Calculated properties

Q: What does LAK give for Cd5ZnSSe5 (No. 8) (+2.4% strain along [010], no Poisson relaxation)?
A: The directionally averaged hole effective mass (harmonic mean) is 0.347 m_0.

Task: estimate the GGA-PBE result for Mg2PI (No. 156) (remark: doubtful).
Answer: directionally averaged hole effective mass (harmonic mean) 0.406 m_0

Task: estimate the GGA-PBE result for the barium strontium tin oxide BaSr2Sn3O9 (No. 123) (remark: doubtful).
Answer: directionally averaged hole effective mass (harmonic mean) 1.091 m_0

Q: What does GGA-PBE give for the calcium hafnium oxide CaHfO3 (No. 221) (at the lattice parameters of CaTiO3)?
A: The directionally averaged hole effective mass (harmonic mean) is 1.103 m_0.

Task: estimate the RPBE result for CaZn3O4 (Amm2) (remark: doubtful).
Answer: directionally averaged hole effective mass (harmonic mean) 0.710 m_0

Task: estimate the GGA-PBE result for Li2TaSbO6 (No. 146).
Answer: directionally averaged hole effective mass (harmonic mean) 3.876 m_0

Q: What does GGA-PBE give for GeSi2N4 (No. 11)?
A: The directionally averaged hole effective mass (harmonic mean) is 1.157 m_0.

Task: estimate the PBE+D3 result for Sr3SbCl3 (No. 221).
Answer: directionally averaged hole effective mass (harmonic mean) 0.330 m_0

Task: estimate the AM05 result for the strontium aluminum niobium oxide Sr2AlNbO6 (No. 87) (remark: doubtful).
Answer: directionally averaged hole effective mass (harmonic mean) 1.189 m_0

Q: What does GGA-PBE give for the hafnium zirconium titanium oxide HfZrTi2O8 (No. 21) (under biaxial strain of +4.5% in the (001) plane) (remark: doubtful)?
A: The directionally averaged hole effective mass (harmonic mean) is 2.097 m_0.

Q: What does optB86b-vdW give for PbGeSeS3 (No. 1) (remark: doubtful)?
A: The directionally averaged hole effective mass (harmonic mean) is 0.575 m_0.

Task: estimate the GGA-PBEsol result for ZrSi5C6 (P3m1).
Answer: directionally averaged hole effective mass (harmonic mean) 0.271 m_0

Task: estimate the rev-vdW-DF2 result for SnMgS2 (P4mm).
Answer: directionally averaged hole effective mass (harmonic mean) 0.732 m_0

Q: What does GGA-PBEsol give for the indium aluminum phosphide In5AlP6 (No. 115)?
A: The directionally averaged hole effective mass (harmonic mean) is 0.166 m_0, the VRH shear modulus G is 34.10 GPa, the VRH Young's modulus is 87.97 GPa, the C11 is 123.2 GPa and the C12 is 32.11 GPa.

Q: What does GGA-PBEsol give for HfSi3C4 (No. 156)?
A: The directionally averaged hole effective mass (harmonic mean) is 2.101 m_0.

Q: What does TASK give for the zirconium platinum sulfide ZrPtS4 (No. 10)?
A: The directionally averaged hole effective mass (harmonic mean) is 0.566 m_0.

Task: estimate the r²SCAN+D3(BJ) result for SbF3 (No. 62) (remark: doubtful).
Answer: directionally averaged hole effective mass (harmonic mean) 5.259 m_0

Task: estimate the SCAN result for GaAl3N4 (P-43m).
Answer: directionally averaged hole effective mass (harmonic mean) 0.641 m_0

Task: estimate the GGA-PBEsol result for Ga2AlN3 (Cmc21).
Answer: directionally averaged hole effective mass (harmonic mean) 0.539 m_0

Task: estimate the GGA-PBE result for LaTaN2O (Fmmm) (-2% uniaxial strain along [010]) (remark: doubtful).
Answer: directionally averaged hole effective mass (harmonic mean) 0.326 m_0

Task: estimate the LDA result for Sb2S2Te (No. 109) (remark: doubtful: it relaxed to a cell whose proportions differ from the given one's by over 8%).
Answer: directionally averaged hole effective mass (harmonic mean) 0.428 m_0

Q: What does GGA-PBEsol give for ilmenite-type MgGeO3 (R-3) (at 2.5 GPa)?
A: The directionally averaged hole effective mass (harmonic mean) is 2.029 m_0.

Q: What does mBJ give for BaPbHfZrO6 (No. 82)?
A: The directionally averaged hole effective mass (harmonic mean) is 1.367 m_0.

Task: estimate the mBJ result for the cadmium aluminum gallium sulfide CdAlGaS4 (No. 82) (remark: doubtful).
Answer: directionally averaged hole effective mass (harmonic mean) 0.765 m_0